Calculated properties

With HSE06, we obtain for Al2GaN3 in Cm a minimum direct CB1–CB2 splitting near the CBM (HSE06, up to 5 eV) of 1.66 eV.
With r²SCAN, we obtain for ordered Ba0.5Ca0.5Sn in Cmcm a bulk modulus of 35 GPa.
Calculations on Ti5Si3B in P6_3/mcm with r²SCAN yield a theoretical density of 4.43 g/cm³, a decomposition energy ΔEd (compound minus competing phases) of 33 meV per atom, a cohesive energy of 5.67 eV per atom and a N(EF) of 0.70 per eV per atom.
With r²SCAN, we obtain for Mg16Cr7WN24 in Pm a V/N of 12 Å3/atom.
Calculations on Hf5Sn3B in P63/mcm with r²SCAN yield a net magnetization of 0.0 μ_B/atom.
With r²SCAN, we obtain for La4Zn2N in Fd-3m a formation energy of -0.6 eV per atom.
Calculations on a (110) slab of Zn9Pt2Y in I4_1/amd with r²SCAN yield an electron work function of 3.9 eV.
Calculations on Yb3Al5O12 (YbAG) in Ia-3d with HSE06 yield a theoretical energy gap of 5.0 eV.
With r2SCANh, we obtain for Ti4Zr4Pb7SrO24 in Fmm2 a theoretical energy gap of 3.3 eV.
With r2SCAN, from the Fermi surface, we obtain for CsCl-type CuY a mean plasma energy ħω_p of 5.36 eV.
Calculations on Cu_Zn in ordered Cd0.8Zn0.2S in R3m with the study of a defect (r2SCAN, against HSE06's band edges, with one trapped carrier's self-interaction removed) yield a defect formation energy E_f (EF at midgap, most favorable chemical potentials) of 0.17 eV.
With r2SCAN+rVV10, we obtain for a (112) slab of CuSbAs2 in I-42d a specific surface energy of 0.6 J/m2.
With r²SCAN, we obtain for a (001) slab of Pb4La5 in Pnma an electron work function of 2.6 eV.
With r2SCAN+rVV10, we obtain for a (012) slab of MgC20N2F28 in P-1 a specific surface energy of 0.1 J/m2.
With RPBE, we obtain for a (010) slab of YGe3 in Cmcm (remark: on the Y side of (010), next to Ge and Y) a RPBE activation energy for N2 dissociation from the gas phase of 1.52 eV, a ΔE‡(N2* dissociation, RPBE) of 1.94 eV, a RPBE transition-state energy for N2 dissociation of 1.519 eV and a final-state energy EFS for N2 dissociation (adjacent fragments, RPBE) of 0.56 eV.
Calculations on the (20-1) surface of CsKSnS3 in C2/m with r²SCAN yield a specific surface energy of 0.2 J/m2.
With r2SCAN+rVV10, we obtain for GaHfCu2 in Fm-3m a bulk modulus of 154 GPa.
Calculations on the (111) surface of Co14Al in P42/mnm with r²SCAN yield a specific surface energy of 2.4 J/m2.
With r²SCAN, we obtain for NbCu6O8 in I422 a largest local moment of 0.45 Bohr magnetons, a μ_0M_s of 0.00 T, a Fermi-level spin polarization magnitude of 0.00 % and an E(lowest non-FM order) − E(FM) of -40 meV per magnetic atom.
Calculations on Ni2TiMg3 in Fd-3m with r²SCAN yield a formation energy of -0.3 eV per atom.
With r²SCAN, we obtain for Rb8Li8Mg7RuO16 in Cm a theoretical density of 3.72 g/cm³, a decomposition energy ΔEd (compound minus competing phases) of 72 meV per atom and a cohesive energy of 4.01 eV per atom.
With r²SCAN, we obtain for Ni2MgGe2 in Cmcm a net magnetization of 0.0 μ_B/atom.
With r²SCAN, we obtain for BiLa3O6 in P2_1/m a formation energy of -3.1 eV per atom.
With r²SCAN, we obtain for GaCo3C in Pm-3m a theoretical density of 8.29 g/cm³, a decomposition energy ΔEd (compound minus competing phases) of 101 meV per atom, a cohesive energy of 4.90 eV per atom and a N(EF) of 0.36 per eV per atom.
With band alignment (HSE06, as a correction to r2SCAN+rVV10), we obtain for a (001) slab of Ti3MgSr2O9 in P4/mmm (remark: a learned potential puts a cut that couldn't be used 0.33 J/m² lower; the crystal distorts in a learned potential) a lowest carrier injection barrier from GaAs calculated with the HSE06 hybrid functional of -0.33 eV, a hole barrier height Φh from GaAs (HSE06, most stable facet) of 2.27 eV and an E_CBM − E_CBM(GaAs) for the most stable facet in HSE06 of -0.33 eV.
Calculations on a dilute Sn solute in HfZr2N in Cmc21 with r²SCAN yield a solution energy of Sn relative to its pure element of -0.06 eV, an enthalpy of solution of Sn at saturation of 1.58 eV and a Sn-induced volume change per dopant atom of -1.0 Å³.
With r²SCAN, we obtain for AgTi4N2 in Cmcm a V/N of 13 Å3/atom.
With r2SCANh, we obtain for Sn8O8(SO4)7(SeO4) in C2 a theoretical SOC-corrected band gap of 4.56 eV, a theoretical density of 4.24 g/cm³ and a decomposition energy ΔEd (compound minus competing phases) of 30 meV per atom.
Calculations on Pr2Sn2O7 in Fd-3m with HSE06 yield a V/N of 14 Å3/atom.
With r2SCAN+rVV10, we obtain for a (100) slab of AlNaTe3 in P2_1/c (remark: about 0.5 eV more on a face of like energy) an ionisation energy I at the semilocal level of 4.58 eV and a semi-local DFT electron affinity (EA) of 3.52 eV.
With HSE06 with spin-orbit coupling where it matters, averaged at 300 K, over all directions, we obtain for SrB2O4 (strontium metaborate) in Pbcn an average hole effective mass (HSE06) of 3.20 mₑ.
Calculations on ordered Mg0.75Zn0.25S in P-43m with DD-RSH-CAM with spin-orbit coupling yield a theoretical energy gap of 5.1 eV.